Calculated properties

Task: estimate the ωB97M(2)//ωB97M-V result for the gas-phase reaction Mo(OEt)4 → MoH(OEt)3 + MeCHO (remark: not checked against measurements; the saddle lies below the separated products).
Answer: single-step barrier height in enthalpy at 298 K 123.7 kJ/mol

Task: estimate the DFT-HSE06 result for C on Zn's site in zinc-blende ZnSe [F-43m].
Answer: zero-phonon line for hole capture in charge state 0 1.48 eV, E$_{rel}$ (h⁺ capture at q = 0) 0.77 eV, average phonon energy ⟨ħω⟩ for hole trapping at a defect of charge 0 20 meV, HR factor S, lower limit (h⁺ capture, charge state 0) 39.0, classical hole capture barrier (q = 0) 0.17 eV and peak photon energy emitted if hole capture by the 0 charge state is radiative 0.72 eV

Task: estimate the DFT-r2SCAN result for a C-on-As substitution (C$_\text{As}$) in CuAu-type In$_{0.5}$Ga$_{0.5}$As (In and Ga in alternate (001) planes (the real alloy is mostly random), charge -1, atom: As with 2 Ga at 2.50 to 2.57 Å and 2 In at 2.62 Å, 4.0 Å from the defect).
Answer: ground-state Bader charge of As -0.71 e and Bader charge difference Δq of As (defective minus pristine crystal) -0.02 e

Task: estimate the optB88-vdW//rev-vdW-DF2 result for the reaction Mo((CH3)3CN)2(N(CH3)2)2(NH2)* → Mo((CH3)3CN)2(HN(CH3)2)(N(CH3)2)(NH)* on Mo/N-terminated β-Mo2N(001) (remark: this method puts whole depositions too far uphill).
Answer: reaction energy with each species adsorbed separately 0.17 eV

Task: estimate the LAK on r2SCAN geometries result for an O atom (bonded to 2 In and 1 Zn; to 3 In and 1 Zn without the defect; 2.39 Å from the defect) at an O vacancy holding one H (charge -1; as H on metal; the missing O was bonded to 3 In and 1 Ga; nearest metals Ga at 2.0 Å, In at 2.2 Å, In at 2.3 Å, In at 2.7 Å and In at 3.0 Å) in a-InGaZnO$_4$ at a low density of 5.53 g/cm³ (remark: such values missed their lab check; a learned potential made the glass; metals trap two of the electrons, and in HSE06 such forms are almost never as stable as charge +1).
Answer: nuclear quadrupole coupling constant C_Q of ¹⁷O 2.81 MHz

Task: estimate the r2SCAN+rVV10 result for WOF4 adsorbed on bare Cu(111) (coverage 1.14 per nm², intact) (remark: this method missed its lab check).
Answer: adsorption energy (negative if bound) -0.57 eV

Task: estimate the r2SCAN molecular dynamics result for one impact of a neutral 25 eV He atom on bare W(100) (incident along the normal, on a line that passes 1.46 Å from W at the top and 1.59 Å from W at the top, slab at 0 K, depths below the host's highest atom, negative above it) (remark: one trajectory, not a mean).
Answer: instantaneous slab kinetic energy (t = 12.5 fs) 0.15 eV, instantaneous slab kinetic energy (t = 15.7 fs) 0.94 eV, instantaneous slab kinetic energy (t = 34.3 fs) 2.45 eV, instantaneous slab kinetic energy (t = 44.2 fs) 3.02 eV, instantaneous slab kinetic energy (t = 52.7 fs) 3.75 eV and instantaneous slab kinetic energy (t = 78.7 fs) 4.86 eV

Q: What does LAK + Landauer transport give for P at the (20$\bar{2}$1)[1$\bar{2}$10] symmetric tilt grain boundary in hcp Ru (Ru-site substitution, solute areal density 1.39 nm⁻²) (remark: the same calculation in r2SCAN missed its lab check on pure metals' clean boundaries; may not be converged)?
A: The ΔRA relative to the clean boundary is 0.073 fΩ m², the specific resistance is 0.540 fΩ m², the average electron reflection coefficient is 44.9 % and the Landauer–Büttiker conductance per unit area is 0.8312 ×10¹⁵ S/m².

Q: What does RPBE ΔSCF on r2SCAN+rVV10 geometries give for a surface Si atom (bonded to 3 Co and 3 Si, and to F of the adsorbate; 0.1 Å below the adsorbate-free surface's top heavy atom) beside reacted CF3 (split into CF2 (on Co and Si) and F (on Si)) on clean CoSi$_2$(111) with the surface stacking sequence Si/Co/Si (surface concentration Γ = 0.91 nm⁻²) (remark: its lab check passed, but had no case like this; other products may be lower)?
A: The binding energy E$_b$ of the silicon 2p3/2 level with respect to the Fermi energy after calibration to one experimental line is 99.82 eV and the ΔBE(Si 2p3/2) vs. the substrate peak is 0.32 eV.

Task: estimate the DFT-r2SCAN result for an In atom (bonded to 6 O; 3.50 Å from the defect) at interstitial H (charge -1; as H on metal; nearest metals Ga at 1.7 Å, Zn at 1.8 Å, Ga at 2.2 Å, Ga at 2.6 Å and In at 3.5 Å) in amorphous In-Ga-Zn-O (In:Ga:Zn = 1:3:6) (remark: not checked against measurements; a learned potential made the glass; usually not the lowest form at this charge; without the cell's charged background, about 0.2 eV higher per unit of positive charge; with the core hole its sign may differ).
Answer: In 1s XPS binding energy shift (initial-state approximation) referenced to the mean of all In sites in the defect-free film -0.05 eV and ΔE$_B$(In 1s, initial state) with respect to the same site in the defect-free cell 0.01 eV

Q: What does B3LYP-D4/C-PCM give for the first intermediate in the aqueous cleavage of the Si-N bond of SiF3-N(SiH3)2 (a cluster model of silicon nitride) by HF with HCl (3 further explicit waters, etchant at 1 mol/L, its parts already together, associative path; at this point: adduct)?
A: The Si(central)–N(leaving) bond length is 1.724 Å.

Task: estimate the r2SCAN ΔSCF on r2SCAN+rVV10 geometries result for an N atom (bonded to 2 C and Si, and to Si of the surface) of intact adsorbed SiH(NMe2)3 on bare NiSi (010) substrate (Pnma axes, b < a, c) (surface concentration Γ = 0.89 nm⁻²) (remark: not checked against measurements; the thin slab distorts; the surface is metastable, as it has a lower form; at best metastable, as a reacted form is lower).
Answer: ΔBE(N 1s) vs. N bonded to 2 C and Si in SiH(NMe2)3(g) (adsorbate-free surface work function added) 0.77 eV, initial-state part of the N 1s shift (relative to N bonded to 2 C and Si in gaseous SiH(NMe2)3, after adding the adsorbate-free surface's work function) 3.29 eV and final-state (screening) part of the N 1s shift (relative to N bonded to 2 C and Si in gaseous SiH(NMe2)3, after adding the adsorbate-free surface's work function) -2.52 eV

Q: What does HSE06 on r2SCAN+rVV10 geometries give for tetragonal (P42/nmc) HfO2 with Al on 6.25% of the cation sites and Ta on 6.25% of the cation sites (clamped to the polar phase's (001) plane at -2% biaxial strain, in its own lowest orientation, one quasi-random Hf28Al2Ta2O64 cell) (remark: not checked against measurements; the tetragonal cell is distorted, and is tetragonal only on average)?
A: The computed E$_g$ (counting any defect levels) is 5.5 eV.

Task: estimate the CCSD(T)//ωB97X-D3(BJ) result for SnF$_2$Cl → SnF$_2$ + Cl (gas phase) (remark: not checked against measurements).
Answer: bond dissociation energy D_0 1.49 eV

Q: What does DFT-r2SCAN give for N migration by the interstitial mechanism in hexagonal La2O3 [P-3m1] (path: the lowest for long-range travel within one plane, charge +3) (remark: not checked against measurements)?
A: The E$_m$(ΔV/V$_0$ = -1.5%, hydrostatic strain) is 0.566 eV, the E$_m$(ΔV/V$_0$ = +1.5%, hydrostatic strain) is 0.539 eV, the hopping barrier for (001) biaxial strain of -2% is 0.474 eV, the hopping barrier for (001) biaxial strain of +2% is 0.567 eV, the diffusion barrier for the most favourable orientation under uniaxial [100] loading, strain -1% is 0.600 eV and the diffusion barrier for the most favourable orientation under uniaxial [100] loading, strain +1% is 0.583 eV.

Task: estimate the ωB97M-V/SMD//B3LYP-D4 with no outer waters result for [Ga(NH$_3$)(H$_2$O)$_5$]³⁺(aq) (octahedrally coordinated, singlet spin state).
Answer: IAO charge on Ga 1.42 e, intrinsic atomic orbital charge on the ammonia ligand 0.33 e, average IAO charge per water ligand 0.25 e and IAO partial charge of the most positively charged hydrogen atom 0.457 e

Q: What does PBE0-D3(BJ)//ωB97X-D3(BJ) give for the gas-phase dissociative ionization e⁻ + Mo(iPrCp)H → Mo(iPrCp) + H⁺ + 2 e⁻ (remark: not checked against measurements; a ground state's spin is unsure)?
A: The 0 K thermochemical threshold energy is 16.69 eV.

Task: estimate the LC-ωPBE-D3(BJ)/SMD//B3LYP-D4 result for the formation of H$_2$O and SiF(OH)(SiH$_3$)$_2$ from SiHF(SiH$_3$)$_2$ and H$_2$O$_2$ in aqueous solution (undissociated species, c = 1 mol/L, pure H2O as implicit solvent only) (remark: checked against only a few measurements).
Answer: Gibbs free energy of reaction at 25 °C -432.9 kJ/mol

Task: estimate the LDA on r2SCAN+rVV10 geometries result for a free-standing rutile (P42/mnm) GeO$_2$(101) slab with 2 cation layers (clean surface) (remark: not checked against measurements; the film left that phase as it relaxed, and what it became depends on the search).
Answer: slab energy in excess of the bulk crystal divided by the total area of both surfaces 1.346 J/m^2, E − E$_{bulk}$(rutile, P42/mnm) 972.7 meV per cation and magnitude of the vacuum-level step across the film 0.00 eV

Q: What does r2SCAN+rVV10 on r2SCAN geometries give for a single Mg impurity in phosphosilicate glass at 1 P : 8 Si (charge state q = 0, lowest-energy site per supercell, averaged over supercells) (remark: not checked against measurements; the glass is a bond-switching model)?
A: The E$_{sol}$ (ref. bulk Mg) is -1.52 eV and the formation energy with μ_Mg set to the energy of an isolated Mg atom is -3.34 eV.

Q: What does DFT (LDA) give for perovskite-structured LaScO$_3$ (Pnma, cell relaxed at zero pressure, pseudocubic frame with a ≤ b ≤ c) (remark: the same calculation in PBEsol on the r2SCAN+rVV10 structure missed its lab check)?
A: The optical dielectric constant ε$_{opt}$ (E ∥ a) is 5.00, the b-axis optical permittivity is 5.15 and the cc component of the high-frequency dielectric tensor ε$_∞$ is 5.15.

Task: estimate the HSE06 (partly with r2SCAN force constants) + T-matrix and Boltzmann transport result for N on a lattice site (N$_\text{Si}$) in c-Si (q = 0, 1 unpaired e⁻, off-site N, n$_{def}$ = 1 × 10²⁰ cm⁻³) (remark: the same calculation in r2SCAN missed its lab check; leaves out scattering by the defect's spin or reorientation; from a small supercell, whose images affect the defect strongly).
Answer: phonon thermal conductivity k$_{ph}$ at 300 K for a Casimir length of 20 nm 13.0 W/m·K, phonon thermal conductivity k$_{ph}$ at 300 K for a Casimir length of 100 nm 24.9 W/m·K and phonon thermal conductivity k$_{ph}$ at 300 K for a Casimir length of 1000 nm 42.9 W/m·K

Q: What does RPBE//rev-vdW-DF2 give for the reaction Mo(C6H6)2* → Mo(cyclo[CCHCHCHCHCH])(C6H6)* + H* on Mo(111) (remark: this method puts whole depositions too far uphill)?
A: The reaction energy with each species adsorbed separately is -2.92 eV.

Q: What does DFT-PBEsol give for the band of the antisymmetric C-H stretch of CH3 bonded to O (4 modes per cell) at the reacting site after the step O-H* + Si(nPr)(OMe)3 → O-Si(nPr)(OMe)2* + MeOH on α-cristobalite SiO2(101) with 4.9 single silanols per nm² (1.6 nm² cell) (remark: not checked against measurements; the product may have lower forms)?
A: The infrared intensity I$_⊥$ (per cell, field perpendicular to the surface plane) is 8.6 km/mol.

Task: estimate the RPBE//rev-vdW-DF2 result for NH on CoAl(110) with mixed Al/Co termination (slab area 0.91 × 10⁻¹⁴ cm² per cell) (remark: not checked against measurements; the program warned about an electronic state).
Answer: mean formation energy per adsorbate at 11.0 per nm², against NH$_3$(g) and H$_2$(g) 0.28 eV

Q: What does DD-PBE0 on HSE06 geometries give for an O–Ge defect pair (O$_\text{N}$–Ge$_\text{Si}$) in beta-Si$_3$N$_4$ (charge 0, spin 1/2, on the N site with 3 Si at a mean 1.73 Å, about Cs symmetry, nucleus: N with 2 Si at 1.72 Å and 1 Ge at 1.84 Å, 1.84 Å from the atom with the most spin) (remark: this charge is never the stable one)?
A: The ¹⁴N isotropic hyperfine coupling constant is 12.4 MHz, the axial part b of the ¹⁴N hyperfine interaction (A∥ = a$_{iso}$ + 2b) is 7.76 MHz, the ¹⁴N nuclear quadrupole coupling constant is -1.98 MHz and the spin density integrated over the atom's Voronoi cell is 0.134 electrons.

Q: What does r2SCAN ΔSCF on HSE06 geometries give for the mean line of the regular O atoms inside the amorphous SiO2 on the channel's lower face in a stack of Si(001)/SiO$_2$/HfO$_2$ structure with aluminum incorporated in the gate dielectric (remark: one small model of the interface; includes this model's interface dipole)?
A: The O 1s core-electron binding-energy shift ΔE$_b$ against the interior average of the amorphous SiO$_2$ on the top face of the channel is 0.14 eV.

Task: estimate the r2SCAN on HSE06 geometries result for Si on Ga's site next to a vacancy of Ga in beta-Ga2O3 [C2/m] (charge -1, spin 1/2, on the Ga site with 4 O at a mean 1.84 Å and the Ga site with 4 O at a mean 1.84 Å, about Cs symmetry, nucleus: Ga with 4 O at 1.83 to 1.87 Å, 4.14 Å from the atom with the most spin, mean of 2 alike) (remark: this charge is never the stable one; the isotropic part lacks core polarization; in a test radical the isotropic part was over 25% off the all-electron value).
Answer: gallium-69 contact hyperfine constant -10.7 MHz and b(⁶⁹Ga) (axial hf term, A∥ = a + 2b) 0.86 MHz

Task: estimate the DFT-r2SCAN result for an In atom (bonded to 4 O; 3.20 Å from the defect) at interstitial H (charge +1; as a hydroxyl; nearest metals Zn at 2.5 Å, In at 2.7 Å, In at 2.8 Å, In at 3.2 Å and In at 3.2 Å) in amorphous In-Ga-Zn oxide (In:Ga:Zn = 2:1:1) (remark: not checked against measurements; a learned potential made the glass; without the cell's charged background, about 0.2 eV higher per unit of positive charge; with the core hole its sign may differ).
Answer: In 1s XPS binding energy shift (initial-state approximation) referenced to the mean of all In sites in the defect-free film 0.57 eV and ΔE$_B$(In 1s, initial state) with respect to the same site in the defect-free cell 0.12 eV

Q: What does DFT-r2SCAN give for Nb [Im$\bar{3}$m, #229] (tensile loading in the [110] direction, uniaxial stress state) (remark: the structure may change to another form before the highest stress; past the first instability in r2SCAN)?
A: The elastic strain energy per atom under a tensile strain of 30% is 436.9 meV/atom, the elastic strain energy per atom under a tensile strain of 32.5% is 505.5 meV/atom, the elastic strain energy per atom under a tensile strain of 35% is 574.9 meV/atom, the elastic strain energy per atom under a tensile strain of 37.5% is 644.2 meV/atom, the elastic strain energy per atom under a tensile strain of 40% is 713.3 meV/atom and the elastic strain energy per atom under a tensile strain of 42.5% is 782.0 meV/atom.

Q: What does rev-vdW-DF2 give for adsorption structure of SF$_4$ on unterminated cubic TaN(100), distorted (coverage 0.65 per nm², reacted: split into S (on Ta) and 4 × F (on Ta), 4 S-F bonds opened) (remark: the thin slab distorts; the surface is metastable, as it has a lower form)?
A: The shortest S-Ta bond length between adsorbate and surface is 2.16 Å.

Q: What does ωB97M-V//ωB97X-D3(BJ) give for the electron-induced dipolar dissociation of gaseous SiFClBrI into F⁻ and SiClBrI⁺ (remark: not checked against measurements)?
A: The 0 K thermochemical threshold energy is 10.55 eV.